Simulation summary

Crystal; Space group; Case; Functional; Remark; Result
Sc2 Te3; C2/m; -; HSE06 + SOC; -; "undoped Seebeck coefficient (300 K) 36 μV/K; undoped Seebeck coefficient (600 K) 7 μV/K; undoped Seebeck coefficient (900 K) 0 μV/K"
Bi1 I1 O4; Pca21; -; r2SCAN; signs depend on the cell's orientation; "second-harmonic coefficient (d31) -11.4 pm/V; second-harmonic coefficient (d33) -10.7 pm/V; second-harmonic coefficient (d32) 2.45 pm/V"
Ti3WN4; Pm-3m; W 4f core level, reference: tungsten, in space group 229; r2SCAN; -; "binding energy from the Fermi level 32.35 eV; binding energy shift 0.95 eV; initial state part of the shift 1.48 eV; screening part of the shift -0.54 eV"
Bi2 Cu1 S5 Sc1; Cmc21; CB electrons; HSE06 + SOC; -; "Seebeck coefficient at 300 K (doping 1e+18 per cm³) -434 μV/K; Seebeck coefficient at 300 K (doping 1e+19 per cm³) -243 μV/K; Seebeck coefficient at 300 K (doping 1e+20 per cm³) -122 μV/K; Seebeck coefficient at 300 K (doping 1e+21 per cm³) -41 μV/K"